DFT results

Crystal	Space group	System	Functional	Remark	Result
N on O's site in amorphous In-Ga-Zn oxide (In:Ga:Zn = 4:2:3)	-	charge 0, with N bonded to Ga at 1.90 Å, Zn at 2.00 Å, In at 2.21 Å	r2SCAN	a learned potential made the glass	Bader charge q_Bader of that N -1.13 e
Cl-covered Si(001)-2×1	-	band of the symmetric Si-Cl stretch of Cl bonded to Si (mixed with the Ge-Si stretch of Si bonded to three Cl and Ge; skeletal bend at Si bonded to three Cl and Ge; one mode per cell) at the reacting site after the step SiCl2(g) + Cl* → SiCl3* (at a surface Ge atom next to Si), 2.4 nm² cell	rev-vdW-DF2	the product may have lower forms	harm. freq. 490 1/cm
SnP	I4mm	r2SCAN structure	PBEsol + Boltzmann transport with a constant relaxation time	the same calculation in r2SCAN missed its lab check on Hall coefficients for a constant mean free path; so anisotropic that a polycrystal's value can lie far from the mean	normal Hall coefficient at 295 K (low field along a, negative for n-type conduction) -3.38 ×10⁻¹⁰ m³/C; RH (ordinary, B → 0, B ∥ c, T = 295 K, negative if electron-like) -2.13 ×10⁻¹⁰ m³/C; ordinary Hall coefficient R0 in the weak-field limit at 295 K, averaged over directions (negative for electron-like carriers) -2.96 ×10⁻¹⁰ m³/C
amorphous In-Ga-Zn oxide (In:Ga:Zn = 1:2:1)	-	O atom (neighbours Ga at 1.83 Å (which has 4 O), Zn at 1.95 Å (4 O), Zn at 1.97 Å (4 O); 2.98 Å from the defect) at an O vacancy holding one H (charge -1; as H on metal; the missing O was bonded to 1 In, 1 Ga and 1 Zn; nearest metals Ga at 1.7 Å, In at 2.1 Å, Zn at 2.5 Å, Ga at 2.9 Å and Ga at 3.1 Å)	HSE06 ΔSCF on r2SCAN geometries	not checked against measurements; a learned potential made the glass; it may ionize in a larger cell; metals trap two of the electrons, and in HSE06 such forms are almost never as stable as charge +1; without the cell's charged background, about 0.2 eV higher per unit of positive charge	O 1s core-level binding energy shift relative to the O average in the defect-free film 0.03 eV
CN* → C* + N* on Co(0001)	-	-	RPBE//rev-vdW-DF2	-	activation energy from the adsorbed reactant 2.03 eV
free-standing β-Ga2O3 (-201) slab (C2/m phase) with 6 cation layers	-	clean surfaces, biaxial strain ε = -2%, indices of the 12.2 × 3.0 × 5.8 Å bulk cell	r2SCAN+rVV10	the same calculation in HSE06 missed its lab check; the k-mesh can miss a band edge	ionization energy from the bulk VBM averaged over both surfaces 8.38 eV
amorphous InZnO_x (In/Zn = 1/1)	-	O atom (bonded to 2 In and 2 Zn at 1.94 to 2.34 Å), melt-quench model no. 3, without defects	r2SCAN with semicore states	such values missed their lab check; a learned potential made the glass	electric quadrupole coupling constant C_Q of the O-17 nucleus -1.77 MHz
Zn at the coincidence interface of Ru(0001) with Ti-terminated TiN(111)	-	one solute atom per 1.01 nm², matched at 16:13 surface cells, rotated by 13.9°, TiN strained by 0.3% and 0.3%	r2SCAN	not checked against measurements; an idealized interface, with no sites tried inside the TiN; the conductor would break within itself first	fracture-surface segregation energy of a solute in Ru, from a bulk substitutional site to the Ru fracture surface, negative if bound -1.26 eV
aluminum nitride	P63mc	periodically ordered alloy containing 1 Ge_Al per 8 Al lattice sites, WZ structure, P3m1 Al7GeN8 cell, charge state q = 0, tension ∥ [0001], other σij = 0	PBEsol	-	true stress in tension at 14.2% strain 30.5 GPa; true stress in tension at 14.6% strain 30.7 GPa; true stress in tension at 15% strain 30.6 GPa; true stress in tension at 15.6% strain 29.9 GPa
amorphous InGaZnO4 (a-InGaZnO4)	-	O atom (bonded to 2 In and 2 Ga; 2.97 Å from the defect) at an O vacancy holding one H (charge -1; as H on metal; the missing O was bonded to 1 In, 1 Ga and 1 Zn; nearest metals Ga at 1.8 Å, Zn at 2.1 Å, In at 2.6 Å, Zn at 2.7 Å and Zn at 3.3 Å)	r2SCAN	not checked against measurements; a learned potential made the glass; it may ionize in a larger cell; metals trap two of the electrons, and in HSE06 such forms are almost never as stable as charge +1; includes a lasting rearrangement of the glass; without the cell's charged background, about 0.2 eV higher per unit of positive charge; with the core hole its sign may differ	initial-state chemical shift of the O 1s binding energy from its mean in the defect-free film 0.19 eV; O 1s BE shift (initial state only, same atom, defective minus pristine) -0.15 eV
initially clean monoclinic HfO2(-111) with 5.3 O per nm² each replaced by 2 F	-	A = 1.31 nm² per surface cell	r2SCAN+rVV10	-	mean Bader charge before modification of surface Hf bonded to 2 F of the added atoms 2.69 e; mean net atomic charge (Bader) after modification, surface Hf with 2 added F neighbours 2.76 e; average backbond length to O before the modification for surface Hf bound to 2 of the added F (intact backbonds only) 2.119 Å; post-modification average Hf–O back-bond distance (unbroken bonds) at surface Hf sites with 2 added F 2.128 Å
single gas-phase pair of neutral Br and Te atoms	-	lowest potential curve found, separated-atom asymptote set to zero	scalar-relativistic Hartree-Fock	not checked against measurements	pair potential V(r) at r = 0.7 Å 918.0 eV; pair potential V(r) at r = 0.8 Å 560.5 eV; pair potential V(r) at r = 0.9 Å 347.8 eV; pair potential V(r) at r = 1 Å 223.9 eV; pair potential V(r) at r = 1.1 Å 149.0 eV; pair potential V(r) at r = 1.2 Å 101.2 eV